Calculated properties

compound & symmetry & case & method & remark & low-temperature effective formation energy at exact stoichiometry [eV] \\
\hline
Al-Re compound Al$_6$Re & No. 63 & antisite rhenium on the aluminum sublattice, the 8f Al site & PBEsol + dilute-defect thermodynamics & not checked against measurements & 1.75 \\
Ni-Al compound Ni$_5$Al$_3$ & No. 65 & antisite nickel on the aluminum sublattice, Al on Wyckoff site 4j, axes chosen so that a < b & r2SCAN + dilute-defect thermodynamics & not checked against measurements & 1.02 \\
VSi2 & P6222 & interstitial Si & PBEsol + dilute-defect thermodynamics & not checked against measurements & 4.73 \\
Pd-Al compound PdAl & No. 198 & missing palladium atom & PBEsol + dilute-defect thermodynamics & not checked against measurements & 1.65 \\
Al$_3$Zr (zirconium trialuminide) & No. 139 & antisite zirconium on the aluminum sublattice, Al site (4c) in the ZrAl3-type structure & r2SCAN + dilute-defect thermodynamics & not checked against measurements & 2.88 \\
Cu3Al & Pmmn & Cu vacancy, the 4e Cu site, with the a axis shorter than b & PBEsol + dilute-defect thermodynamics & not checked against measurements & 1.07 \\
OsSi & Pm-3m & Os on Si's site & PBEsol + dilute-defect thermodynamics & not checked against measurements & 4.04 \\
Ti$_5$Si$_3$ (pentatitanium trisilicide) & No. 193 & antisite silicon on the titanium sublattice, Ti(6g) site & PBEsol + dilute-defect thermodynamics & not checked against measurements & 4.04 \\
MoSi2 & I4/mmm & Mo on Si's site & RPBE + dilute-defect thermodynamics & not checked against measurements; it's magnetic in only some functionals & 4.78 \\
ZrSi$_2$ (zirconium disilicide) & No. 63 & interstitial silicon & r2SCAN + dilute-defect thermodynamics & not checked against measurements & 2.92 \\
Al4Ca & I4/mmm & interstitial Al & r2SCAN + dilute-defect thermodynamics & not checked against measurements & 2.10 \\
Pt2Si & I4/mmm & interstitial Si & PBEsol + dilute-defect thermodynamics & not checked against measurements & 2.78 \\
Sc-Al compound ScAl & No. 221 & antisite scandium on the aluminum sublattice & r2SCAN + dilute-defect thermodynamics & not checked against measurements; it's magnetic in only some functionals & 0.69 \\
Os2Al3 & I4/mmm & Al vacancy, the 2a Al site & PBEsol + dilute-defect thermodynamics & not checked against measurements & 3.85 \\
Au-Al compound AuAl & No. 11 & antisite aluminum on the gold sublattice, Au 2e site, nearest neighbor Al at 2.61 Å, β = 92° & RPBE + dilute-defect thermodynamics & not checked against measurements & 0.71 \\
Ru-Al compound Ru$_2$Al$_3$ & No. 139 & missing ruthenium atom & PBEsol + dilute-defect thermodynamics & not checked against measurements & 2.02 \\
TiSi (titanium monosilicide) & No. 62 & interstitial silicon & RPBE + dilute-defect thermodynamics & not checked against measurements & 4.04 \\
Ni3Si & Pm-3m & Si on Ni's site & RPBE + dilute-defect thermodynamics & not checked against measurements & 1.08 \\
Al$_3$V (vanadium trialuminide) & No. 139 & interstitial vanadium, Al3Ti-type structure & r2SCAN + dilute-defect thermodynamics & not checked against measurements; a host atom left its site as it relaxed; may not be converged with the cell's size & 5.43 \\
Al-Hf compound Al$_3$Hf & No. 139 & antisite hafnium on the aluminum sublattice, Al(4d) site in the D0_22 phase & RPBE + dilute-defect thermodynamics & not checked against measurements & 1.36 \\
Al3Ni & Pnma & Ni vacancy & PBEsol + dilute-defect thermodynamics & not checked against measurements & 1.05 \\
LaSi2 & I41/amd & interstitial Si & RPBE + dilute-defect thermodynamics & not checked against measurements & 2.33 \\
Ta$_2$Si (ditantalum silicide) & No. 140 & antisite tantalum on the silicon sublattice & r2SCAN + dilute-defect thermodynamics & not checked against measurements & 3.64 \\
CaSi (calcium monosilicide) & No. 63 & missing silicon atom & RPBE + dilute-defect thermodynamics & not checked against measurements & 1.24 \\